Computed values

Crystal, Symmetry, System, Functional, Result
Ni3Rh2, "Immm, orthorhombic", -0.5% biaxial strain parallel to (100), r2SCAN+rVV10, N(E) within ~0.2 eV of E_F 0.967 states/eV per atom; spin polarization near the Fermi level -62.54 %; highest spin moment of any atom 0.951 μ_B
AlTaZn2, "P4/mmm, tetragonal", -, r2SCAN+SOC, N(E) within ~0.2 eV of E_F 0.214 states/eV per atom